Q: What does r2SCAN+rVV10 give for one N2 molecule in vitreous Y2Si2O7 (most stable site in a single supercell, center 2.39 Å from the nearest unperturbed host atom, shortest guest–host distance d(N–O) = 2.54 Å, static) (remark: a learned potential made the glass)?
A: The q_Bader(molecule) is -0.08 e, the molecular bond length d is 1.113 Å, the maximum atomic displacement of the glass is 0.20 Å and the deformation energy of the glass is 0.22 eV.

Q: What does r2SCAN+rVV10 give for one triplet O2 molecule in SiOₓ glass (x = 1.5, simulated as Si44O66) (at one cell's bottleneck, in a ring of 7 Si and 5 O atoms, centred 1.99 Å from the nearest atom of the undisturbed glass, closest contact O to O 2.43 Å, at the transition state) (remark: the glass is a bond-switching model; the search can miss sites where the gas takes an electron or reacts)?
A: The q_Bader(molecule) is -0.06 e, the fraction of the gas-phase spin moment remaining localized on the molecule is 0.97, the molecular bond length d is 1.228 Å, the maximum atomic displacement of the glass is 0.46 Å and the deformation energy of the glass is 0.43 eV.

Q: What does r2SCAN+rVV10 give for one H2O molecule in amorphous Si30B8O72 (borosilicate glass, 4 B : 15 Si) (most stable site in a single supercell, center 2.04 Å from the nearest unperturbed host atom, shortest guest–host distance d(O–B) = 1.63 Å, static) (remark: the glass is a bond-switching model)?
A: The q_Bader(molecule) is 0.00 e, the max. bond length (molecule) is 0.992 Å, the maximum atomic displacement of the glass is 0.37 Å and the deformation energy of the glass is 1.10 eV.

Task: estimate the r2SCAN+rVV10 result for one CH4 molecule in vitreous TiSi2O6 (most stable site in a single supercell, center 3.24 Å from the nearest unperturbed host atom, shortest guest–host distance d(H–O) = 2.45 Å, static) (remark: a learned potential made the glass).
Answer: q_Bader(molecule) 0.00 e, max. bond length (molecule) 1.093 Å, maximum atomic displacement of the glass 0.06 Å and deformation energy of the glass 0.00 eV

Q: What does r2SCAN+rVV10 give for one H2O molecule in vitreous CaMgSi2O6 (most stable site in a single supercell, center 0.99 Å from the nearest unperturbed host atom, shortest guest–host distance d(H–O) = 1.41 Å, static) (remark: a learned potential made the glass; bonds of the glass change; for the intact gas, which may also react with the glass)?
A: The q_Bader(molecule) is -0.07 e, the max. bond length (molecule) is 1.054 Å, the maximum atomic displacement of the glass is 1.96 Å, the deformation energy of the glass is 0.89 eV and the strain energy still stored in the matrix after removal of the gas species is 0.53 eV.

Q: What does r2SCAN+rVV10 give for one Cl2 molecule in amorphous GeSe2 (at one cell's lowest site, centred 3.14 Å from the nearest atom of the undisturbed glass, closest contact Cl to Se 2.93 Å, at rest) (remark: a learned potential made the glass; for the intact gas, which may also react with the glass)?
A: The q_Bader(molecule) is -0.29 e, the molecular bond length d is 2.113 Å, the maximum atomic displacement of the glass is 0.39 Å and the deformation energy of the glass is 0.10 eV.

Q: What does r2SCAN+rVV10 give for one N2 molecule in vitreous GeS2 (most stable site in a single supercell, center 3.32 Å from the nearest unperturbed host atom, shortest guest–host distance d(N–S) = 3.13 Å, static) (remark: a learned potential made the glass)?
A: The q_Bader(molecule) is -0.04 e, the molecular bond length d is 1.112 Å, the maximum atomic displacement of the glass is 0.09 Å and the deformation energy of the glass is 0.01 eV.